DFT results

Crystal & Space group & System & Method & Remark & Result \\
\hline
intermediate in the aqueous oxidation of the Si-Si bond of Si(SiH3)(PH2)(OH)-SiH3 (a cluster model of silicon with phosphorus) by HO2⁻ & - & 3 further explicit waters, etchant at 1 mol/L, multistep oxidation; at this point: adduct & B3LYP-D4/C-PCM & - & Si-Si bond distance (bond to the leaving group) 2.357 Å \\
amorphous InGaZnO_x (In/Ga/Zn molar ratio 3/1/1) & - & O atom (bonded to 2 In, 1 Ga and 1 Zn; 2.37 Å from the defect) at interstitial H (charge +1; as a hydroxyl; nearest metals In at 2.5 Å, In at 2.8 Å, In at 2.9 Å, In at 3.1 Å and In at 3.1 Å) & r2SCAN meta-GGA & such values missed their lab check; a learned potential made the glass; the sign means little, as η is near 1 & oxygen-17 quadrupolar coupling C_Q 2.71 MHz; asymmetry parameter η of the electric field gradient tensor 0.94 \\
GaN & P6₃mc & ordered substitutional alloy with Al occupying 1/2 of the Ga sites, WZ structure, P3m1 GaAlN₂ cell, charge state q = 0, Al substituted on whole (0001) planes, tension ∥ [0001], other σ_ij = 0 & r2SCAN meta-GGA & - & [21̄1̄0] lateral strain at a longitudinal tensile strain of 15% -1.2 %; [21̄1̄0] lateral strain at a longitudinal tensile strain of 16.2% -1.1 %; [21̄1̄0] lateral strain at a longitudinal tensile strain of 17.5% -1.0 % \\
SiH₃Cl* dissociation to SiH₂Cl* and H* on Mo/Si-terminated t-MoSi₂(110) & - & - & optB88-vdW//rev-vdW-DF2 & not checked against measurements & ΔE_rxn (species adsorbed separately) 0.14 eV \\
CF₃CO/Ir(111) adsorption system & - & - & rev-vdW-DF2 & - & Bader charge on the adsorbate (net) -0.38 e; work-function difference between the surface with and without the adsorbate, one adsorbate per 1.03 nm² 0.15 eV; maximum harmonic vibrational wavenumber of the adsorbate 1391 cm^-1 \\
sinoite (Si₂N₂O) & - & substitutional tin on the silicon site, charge -1, spin 1/2, about C1 symmetry, nucleus: N with 2 Si at 1.68 to 1.69 Å and 1 Sn at 2.11 Å, 2.11 Å from the atom with the most spin & HSE06 hybrid DFT & this charge is never the stable one & nitrogen-14 hyperfine interaction tensor eigenvalue closest to zero 6.31 MHz; ¹⁴N principal hyperfine coupling constant (middle by magnitude) 6.41 MHz; ¹⁴N hyperfine A-tensor eigenvalue with the largest absolute value 8.37 MHz; core contribution to A_iso(¹⁴N) -0.34 MHz \\
gaseous Mo(O)EtCl & - & name: chloro(ethyl)oxomolybdenum & r2SCAN-D4//ωB97X-D3(BJ) & a ground state's spin is unsure & electronic energy difference (triplet minus singlet) -0.09 eV \\
reaction Ti(CH2)(CH3)Cp2* → Ti(CH3)Cp2* + CH2* on Al-terminated Al3Ti(110) & - & - & RPBE//rev-vdW-DF2 & this method puts whole depositions too far uphill & ΔE_rxn (species adsorbed separately) 0.10 eV \\
amorphous InGaZnO4 of low density (5.24 g/cm³) & - & O atom (bonded to 2 In and 1 Ga; 1.64 Å from the defect) at interstitial H (charge -1; as a hydroxyl; nearest metals Ga at 2.5 Å, In at 2.6 Å, In at 2.9 Å, Ga at 2.9 Å and In at 3.0 Å) & HSE06 on r2SCAN geometries & such values missed their lab check; a learned potential made the glass; metals trap two of the electrons, and in HSE06 such forms are almost never as stable as charge +1; includes a lasting rearrangement of the glass; the sign means little, as η is near 1 & oxygen-17 quadrupolar coupling C_Q 2.92 MHz \\
amorphous InGaZnO_x (In/Ga/Zn molar ratio 4/2/3) & - & In atom (bonded to 6 O; 3.49 Å from the defect) at an O vacancy (charge 0; the missing O was bonded to 3 In; nearest metals In at 1.6 Å, In at 2.0 Å, In at 2.2 Å, Ga at 3.0 Å and Zn at 3.2 Å) & LAK on r2SCAN geometries & such values missed their lab check, which had only other elements; a learned potential made the glass & ¹¹⁵In C_Q -205 MHz \\
4H-SiC & P63mc & Ca on Si's site, on the quasi-cubic site of Si, net spin 1 μB at charge -1 and 0 μB at charge -2 & DD-r2SCAN & such values missed their lab check & E_rel (q = -1, from the q = -2 geometry) 0.44 eV; Huang–Rhys S of the final charge state -1 after a vertical transition at the geometry of charge state -2 8.1; effective phonon energy at charge -1, -1/-2 configuration coordinate 47 meV; E_rel (q = -2, from the q = -1 geometry) 0.48 eV; Huang–Rhys S of the final charge state -2 after a vertical transition at the geometry of charge state -1 8.6; effective phonon energy at charge -2, -1/-2 configuration coordinate 50 meV \\
SiO₂/Si(110) (model 2) & - & O atom (bonded to 2 Si at 1.62 to 1.65 Å with an angle of 150°; 3.5 Å from the defect's centre; 0.1 Å into the amorphous SiO2 from the interface) at a Si dangling bond (backed by three Si, a centre of the Pb family) (charge 0; spin moment 1 μB; 1.2 Å into the Si from the interface) in a stack & HSE06 ΔSCF & atoms' shifts narrowly missed their lab check; one small model of the interface; the mean of any spin-split line & O 1s BE shift vs. the same atom without the defect 0.01 eV \\